Compound  Space group  Theory  Result
Ba3Zn9Al2  Immm  r²SCAN  bulk resistivity times mean free path along the axis where the product is largest 31.3 ×10⁻¹⁶ Ω m²
Au2InTe  P4/mmm  r²SCAN  bulk resistivity times mean free path along the axis where the product is largest 11.8 ×10⁻¹⁶ Ω m²
monoclinic La<sub>2</sub>AgAu  #6  r²SCAN  bulk resistivity times mean free path along the axis where the product is largest 20.7 ×10⁻¹⁶ Ω m²
CeMgRuRh  Pmmm  r²SCAN  bulk resistivity times mean free path along the axis where the product is largest 14.8 ×10⁻¹⁶ Ω m²
orthorhombic SrIn  #43  r²SCAN  bulk resistivity times mean free path along the axis where the product is largest 250 ×10⁻¹⁶ Ω m²
Pt3Cu2Au  Fddd  r²SCAN  bulk resistivity times mean free path along the axis where the product is largest 21.0 ×10⁻¹⁶ Ω m²
orthorhombic PdCu<sub>2</sub>Ag  #65  r²SCAN  bulk resistivity times mean free path along the axis where the product is largest 11.8 ×10⁻¹⁶ Ω m²
orthorhombic PdPt<sub>14</sub>Cu  #38  r²SCAN  bulk resistivity times mean free path along the axis where the product is largest 11.2 ×10⁻¹⁶ Ω m²
monoclinic ordered La<sub>2</sub>BiAs<sub>0.5</sub>P<sub>0.5</sub>  #10  r2SCAN+rVV10  bulk resistivity times mean free path along the axis where the product is largest 179 ×10⁻¹⁶ Ω m²
tetragonal RhPt<sub>4</sub>  #87  r²SCAN  bulk resistivity times mean free path along the axis where the product is largest 5.49 ×10⁻¹⁶ Ω m²; spin polarization of the current 0.0 %
trigonal Y<sub>3</sub>CuAu<sub>2</sub>  #164  r²SCAN  bulk resistivity times mean free path along the axis where the product is largest 16.4 ×10⁻¹⁶ Ω m²
monoclinic Pd<sub>2</sub>Pt<sub>4</sub>Cu  #12  r²SCAN  bulk resistivity times mean free path along the axis where the product is largest 12.9 ×10⁻¹⁶ Ω m²
GeAs  I4mm  r²SCAN  bulk resistivity times mean free path along the axis where the product is largest 82.5 ×10⁻¹⁶ Ω m²
orthorhombic CaGa  #62  r²SCAN  bulk resistivity times mean free path along the axis where the product is largest 28.4 ×10⁻¹⁶ Ω m²
V6Mn7  R-3m  r²SCAN  bulk resistivity times mean free path along the axis where the product is largest 24.0 ×10⁻¹⁶ Ω m²; spin polarization of the current 16 %
tetragonal Ta<sub>4</sub>ZnSi  #97  r²SCAN  bulk resistivity times mean free path along the axis where the product is largest 18.5 ×10⁻¹⁶ Ω m²
monoclinic Rb<sub>2</sub>InSb<sub>2</sub>  #12  r2SCAN+rVV10  bulk resistivity times mean free path along the axis where the product is largest 551 ×10⁻¹⁶ Ω m²
orthorhombic TiVB<sub>3</sub>  #63  r²SCAN  bulk resistivity times mean free path along the axis where the product is largest 29.3 ×10⁻¹⁶ Ω m²
monoclinic Cu<sub>4</sub>Ag<sub>3</sub>  #12  r²SCAN  bulk resistivity times mean free path along the axis where the product is largest 9.26 ×10⁻¹⁶ Ω m²
monoclinic AgInGa<sub>2</sub>  #12  r²SCAN  bulk resistivity times mean free path along the axis where the product is largest 11.3 ×10⁻¹⁶ Ω m²
orthorhombic NiP  #36  r²SCAN  bulk resistivity times mean free path along the axis where the product is largest 34.8 ×10⁻¹⁶ Ω m²
tetragonal NbNiIrAl  #119  r²SCAN  bulk resistivity times mean free path along the axis where the product is largest 126 ×10⁻¹⁶ Ω m²; spin polarization of the current -1 %
orthorhombic Sr<sub>2</sub>ReO<sub>3</sub>N  #63  r²SCAN  bulk resistivity times mean free path along the axis where the product is largest 224 ×10⁻¹⁶ Ω m²; spin polarization of the current -21 %
tetragonal VRh<sub>5</sub>In<sub>4</sub>  #123  r²SCAN  bulk resistivity times mean free path along the axis where the product is largest 22.0 ×10⁻¹⁶ Ω m²